First-principles data

Formula & Symmetry & Method & Result \\
\hline
strontium magnesium tungsten oxide (Sr2MgWO6) & P21/c & r2SCAN + spin-orbit coupling & SOC-induced valence-band spin splitting 0.00 meV; spin-splitting parameter α of the valence band 0.00 eV Å; CB spin splitting 0.00 meV; conduction-band spin-splitting coefficient α 0.00 eV Å \\
AuSH & Aem2 & r2SCAN+rVV10 shifted to the HSE06 gap & calculated optical absorption onset relative to E_g 0.17 eV; E_onset (direct absorption, α = 10/μm) 3.21 eV; absorption coefficient at 589 nm from direct transitions 0.00 per μm; limiting efficiency of a 0.5-micrometre-thick solar cell based on the direct absorption spectrum 9.6 % \\
yttrium gold zinc silicide (Y2Au4ZnSi3) & P-4m2 & r²SCAN & avg. Bader vol. (Y) 15.8 Å3; avg. Bader vol. (Au) 23.8 Å3; avg. Bader vol. (Zn) 13.4 Å3; avg. Bader vol. (Si) 15.2 Å3 \\
sodium indium selenide (Na7In3Se8) & P-1 & r2SCAN+rVV10 & elastic modulus c24 -0.3 GPa; elastic modulus c25 -2.2 GPa; elastic modulus c26 -2.3 GPa; elastic modulus c34 -2.8 GPa; elastic modulus c35 -1.0 GPa; elastic modulus c36 -1.3 GPa \\
Ag-Al compound Ag4Al & I4/m & r²SCAN & EFG tensor eigenvalue V_zz for Ag 1.50 ×10²¹ V/m²; η of the EFG at Ag 0.37; EFG tensor eigenvalue V_zz for Al 0.33 ×10²¹ V/m²; η of the EFG at Al 0.00; absolute value of eQV_zz/h at the aluminum nucleus 1.17 MHz; highest zero-field quadrupole resonance frequency of the Al nuclei 0.350 MHz \\
PtI2Cl2 & Cmmm & r2SCAN+rVV10 & a-axis hole mass m_h,a 0.97 m₀; hole effective mass along b 1.9 m₀; hole effective mass along the c axis 2.4 m₀ \\
Ca-Zn-Pb compound CaZnPb & P63mc & r²SCAN & elastic modulus c11 98.1 GPa; elastic modulus c12 35.9 GPa; elastic modulus c13 22.3 GPa; elastic modulus c33 70.3 GPa; elastic modulus c44 42.1 GPa \\
Mo2O3(PO4)2 & P21/m & r²SCAN & average net Bader charge per Mo atom 2.90 e; average net Bader charge per P atom 3.90 e; average net Bader charge per O atom -1.24 e \\
PtRhO2 & R-3m & r²SCAN & electronic density of states N(E_F) with SO coupling 0.10 per eV per atom; E_coh (SOC) 4.73 eV per atom \\
C14H11N2O11Tb & P-1 & r2SCAN+rVV10 & Pugh's ductility index (B/G) 2.04; longitudinal sound velocity 4.48 km s⁻¹; shear-wave speed c_s 2.44 km s⁻¹; Debye-averaged speed of sound 2.72 km s⁻¹; Debye temperature T_D 380 K; lower limit of lattice thermal conductivity 1.1 W/mK \\
francium cobalt oxide (FrCoO2) & Cmcm & r2SCAN+U & EFG tensor eigenvalue V_zz for Fr 17.2 ×10²¹ V/m²; η of the EFG at Fr 0.22; EFG tensor eigenvalue V_zz for Co 17.4 ×10²¹ V/m²; η of the EFG at Co 0.15; absolute value of eQV_zz/h at the cobalt nucleus 176 MHz; highest zero-field quadrupole resonance frequency of the Co nuclei 37.7 MHz \\
SrRhSn5 & P4/mmm & r²SCAN & unscreened Drude ħω_p 4.00 eV; lowest unscreened intraband plasma energy over electric-field directions 3.74 eV; lowest plasmon excitation energy 13.40 eV; −ε′/ε″ (633 nm) 0.28; solar absorptance of an opaque sample 34 %; visible light transmittance of a 10 nm film 17 % \\
potassium silver manganese iodide (KAgMnI4) & I-4 & r2SCAN+U+rVV10 & VB1–VB2 splitting in the spin channel of the VBM 0.15 eV \\
Sb3O7F & Cmmm & r²SCAN & NN Sb–O separation 1.89 Å; NN Sb–F separation 2.12 Å \\
CsICl6 & C2/c & r2SCAN+rVV10 & effective mass of electrons 2.80 m₀ \\
LaPd3P2 & C2/m & r²SCAN & NN Pd–P separation 2.31 Å; NN La–P separation 3.08 Å \\
CaBi2O3(TeO3) & R3 & HSE06 & calculated bandgap energy 3.38 eV \\
Hg2I3Cl & Pmm2 & r2SCAN+rVV10 shifted to the HSE06 gap & a-axis refractive index at 589 nm 2.45; RI at 589 nm (along b) 2.71; refractive index n in the crystallographic c direction at λ = 589 nm 2.55 \\
samarium iridium antimonide (SmIrSb) & Pnma & r²SCAN & worst-axis ρ_0λ 35.0 ×10⁻¹⁶ Ω m² \\
Hf-Zr-Mn compound Hf3Zr2Mn & Cmmm & r²SCAN & elastic modulus c44 52.4 GPa; elastic modulus c55 45.3 GPa; elastic modulus c66 51.7 GPa \\
ScFePd6 & P4/mmm & r²SCAN & real part of the relative permittivity at 633 nm 5.8; optical dielectric constant (imaginary part, 633 nm) 21 \\
Pr-Co-Ga compound PrCoGa & Pnma & r²SCAN & bulk modulus K 70 GPa \\
zirconium nitride (Zr8N7) & C2/m & r²SCAN & elastic modulus c46 23.7 GPa \\
barium iron titanium oxide (Ba2FeTiO6) & P3m1 & r2SCAN+U & density ρ 6.01 g/cm3 \\